Calculated properties

Within r2SCAN, an O vacancy with added H near the interface of amorphous Al2O3 on β-Ga2O3(-201) (6.0 Å deep, β-Ga2O3 side of interface 1) (remark: one site in one model; the passivant doesn't stay bonded at the defect; its depth differs with its charge; the same calculation in HSE06 missed its lab check) is found to have a (+3/+1) trap energy level above the β-Ga2O3 valence band (ET − EV) of 1.57 eV.
H interstitial near the a-SiO2/β-Ga2O3(-201) interface (5.2 Å into the β-Ga2O3 from interface 2, bonded to 1 O at charge +1, bonded to 2 Ga at charge -1) was studied in TASK (remark: one site in one model; a metastable level in HSE06; the H stays a proton, with its electrons on the stack's own atoms; the same calculation in HSE06 missed its lab check), where its (0/-1) trap energy level above the β-Ga2O3 valence band (ET − EV) equals 2.36 eV.